First-principles data

Tb2CrSbO7 [No. 74], face: (1 0 1)
functional: r2SCAN+U
OER overpotential: 0.35 V
Gibbs free energy change for converting adsorbed OH to adsorbed O: 1.58 eV
Gibbs free energy of OH adsorption: 1.23 eV

columbite CdNb2O6, face: (1 1 0)
functional: r2SCAN meta-GGA
OER overpotential: 0.98 V
Gibbs free energy change for converting adsorbed OH to adsorbed O: 2.21 eV
Gibbs free energy of OH adsorption: 1.95 eV